Calculated properties

Formula & Space group & Case & measured & Method & Remark & Result \\
\hline
GaSc$_3$O$_6$ & R3, no. 146 & under biaxial strain of +1.5% in the (11$\bar{2}$0) plane & - & PBEsol0 & - & computed E$_g$^dir 6.886 eV \\
TiZrN$_2$O & Cc, no. 9 & under biaxial strain of -2% in the (001) plane & - & DFT-PBE & - & unit-cell edge length a 8.907 Å; unit cell dimension b 5.307 Å; cell length c 5.801 Å; mass density 5.262 g cm⁻³; average nearest-neighbor distance 1.945 Å; smallest first-neighbour distance of oxygen 1.975 Å \\
In2AlP2Sb & Imm2 & on the lattice of In2AlAs2Sb & - & PET-OMat-S (machine-learned potential) & - & lowest ω$_{opt}$(Γ) (< 0 if imaginary) 57.79 cm^-1 \\
Li2PdH4 & I4/mmm & +3% biaxial strain in the (001) plane, other dimensions held & - & HSE06@PBE & - & computed band gap E$_g$ 2.48 eV \\
AlTiCo & I4mm, no. 107 & - & - & MACE-MPA-0 (machine-learned potential) & - & formation energy per atom -0.44 eV atom⁻¹ \\
Fe$_2$GeS$_2$Se & Pc, no. 7 & - & - & PET-OMAD-S (machine-learned potential) & - & mean atomic volume 14.1 Å³ per atom \\
AgLiF$_4$ & P2$_1$/c, no. 14 & under uniaxial strain of +3% in the [100] direction & - & DFT-PBEsol & - & strain energy per atom 1.992 meV per atom; uniaxial tensile stress (negative in compression) 1.640 GPa \\
MnCoPtNi & Pmm2 & - & - & PET-OMat-S (machine-learned potential) & - & bulk modulus K 128 GPa \\
SnGe$_5$N$_8$ & R$\bar{3}$m, no. 166 & - & - & HSE06@PBE & - & computed E$_g$^dir 2.166 eV \\
SiP$_2$O$_7$ & P6$_3$/m, no. 176 & under biaxial strain of +1.5% in the (0001) plane & unstrained SiP2O7 (cubic, Pa-3): highest zone-centre phonon 1234 cm⁻¹ (polycrystal, Ag mode, Raman spectroscopy) & SevenNet-0 (machine-learned potential) & without LO-TO splitting & highest-frequency Γ mode without LO–TO splitting 1203 cm^-1 \\
InS & - & ultrathin sheet, -1.5% in-plane biaxial strain & - & PBE0@PBE & - & computed E$_g$^dir 3.858 eV \\
Au$_2$HgSiS$_4$ & - & ultrathin sheet & - & DFT-r2SCAN & - & E$_{vac}$ − E$_{VBM}$ 5.72 eV \\